When an O atom (bonded to 1 In and 2 Ga; 2.98 Å from the defect) at an O vacancy (charge 0; the missing O was bonded to 4 In; nearest metals In at 1.8 Å, In at 1.9 Å, In at 2.3 Å, In at 2.8 Å and Zn at 3.8 Å) in amorphous In-Ga-Zn-O (In:Ga:Zn = 3:1:1) is calculated with r²SCAN (remark: such values missed their lab check; a learned potential made the glass; the structure isn't a minimum in HSE06; includes a lasting rearrangement of the glass), the ¹⁷O NMR quadrupolar coupling parameter C_Q is 5.41 MHz and the quadrupolar asymmetry parameter η_Q is 0.33.
When an O atom (bonded to 4 In at 2.13 to 2.32 Å) (the lower in coupling of 2 such) in a-In-Ga-O (cation ratio In:Ga = 2:1) (defect-free, quenched sample 3) is calculated with r2SCAN with semicore states (remark: such values missed their lab check; a learned potential made the glass), the ¹⁷O NMR quadrupolar coupling parameter C_Q is 2.12 MHz.
When an O atom (bonded to 3 Ga and 1 Zn; 2.66 Å from the defect) at an O vacancy holding one H (charge +1; as H on metal; the missing O was bonded to 3 Ga; nearest metals Ga at 1.6 Å, Ga at 2.7 Å, Ga at 3.2 Å, Ga at 3.4 Å and Zn at 3.4 Å) in amorphous Ga-Zn oxide (Ga:Zn = 2:1) is calculated with LAK on r2SCAN geometries (remark: such values missed their lab check; a learned potential made the glass), the ¹⁷O NMR quadrupolar coupling parameter C_Q is 3.02 MHz.
We ran HSE06 on r2SCAN geometries on an O atom (bonded to 2 Ga and 1 Zn; 3.94 Å from the defect) at interstitial H (charge +1; as a hydroxyl; nearest metals Ga at 2.4 Å, Ga at 2.4 Å, Ga at 2.6 Å, Zn at 2.7 Å and Zn at 3.1 Å) in a-Ga-Zn-O (cation ratio Ga:Zn = 5:1) (remark: such values missed their lab check; a learned potential made the glass; the sign means little, as η is near 1) and found that its ¹⁷O NMR quadrupolar coupling parameter C_Q is -3.99 MHz.